{"compound": "amorphous In-Zn-O with In:Zn = 5:1", "system": "In atom (bonded to 5 O at 2.07 to 2.16 Å), defect-free, quenched sample 3", "method": "LAK on r2SCAN geometries", "remark": "such values missed their lab check, which had only other elements; a learned potential made the glass", "nuclear quadrupole interaction constant C_Q(¹¹⁵In) [MHz]": 243}
{"compound": "amorphous In-Ga-O with In:Ga = 2:1", "system": "In atom (bonded to 5 O and 1 H; to 6 O without the defect; 2.33 Å from the defect) at an O vacancy holding one H (charge +1; as H on metal; the missing O was bonded to 4 In; nearest metals In at 2.2 Å, In at 2.2 Å, In at 2.4 Å, In at 2.6 Å and In at 3.6 Å)", "method": "LAK on r2SCAN geometries", "remark": "such values missed their lab check, which had only other elements; a learned potential made the glass", "nuclear quadrupole interaction constant C_Q(¹¹⁵In) [MHz]": -411}
{"compound": "amorphous In-Zn-O with In:Zn = 2:1", "system": "In atom (with a share of the trapped electrons; neighbours O at 2.13, 2.18 and 2.23 Å; H at 2.41 Å; nearest metal Zn at 2.83 Å; 1.41 Å from the defect) at an O vacancy with one H 2.8 Å away (charge -1; as H on metal; the missing O was bonded to 3 In; the metals nearest to the vacant site are In at 1.4 Å, Zn at 2.0 Å, Zn at 2.4 Å, In at 2.5 Å and Zn at 3.2 Å)", "method": "HSE06 on r2SCAN geometries", "remark": "such values missed their lab check, which had only other elements; a learned potential made the glass; the structure isn't a minimum in HSE06; it may ionize in a larger cell; metals trap two of the electrons, and in HSE06 such forms are almost never as stable as charge +1", "nuclear quadrupole interaction constant C_Q(¹¹⁵In) [MHz]": -322, "asymmetry parameter η of the electric field gradient tensor": 0.51}